Simulation summary

[sX-LDA] Rb₂NaRhBr₆, (10-10)-oriented slab, about 13 Å thick (on the ordered crystal's own axes): calculated bandgap = 3.03 eV
[optB86b-vdW] anti-Ruddlesden-Popper Na₄OI₂: calculated bandgap = 2.37 eV
[HSE] tetragonal NbCu₂Zn₃ (space group P4/mmm, #123): calculated bandgap = 0.00 eV
[HSE] tetragonal LaPdGeN (space group P4/nmm, #129), (100) surface plane, 7.9 Å film: calculated bandgap = 0.00 eV
[optPBE-vdW] hexagonal La₃Pt₂In₃ (space group P-62m, #189), (10-10) surface plane, 20.2 Å film: calculated bandgap = 0.00 eV
[WC] Hf3ZrO8 (space group Pm): calculated bandgap = 3.22 eV
[HSE] orthorhombic Ti₃Sn, (010) surface plane, 15.6 Å film: calculated bandgap = 0.00 eV
[TASK] monoclinic Mg₂VBr₆ (space group C2/m, #12), isolated sheet, 2 layers: calculated bandgap = 2.27 eV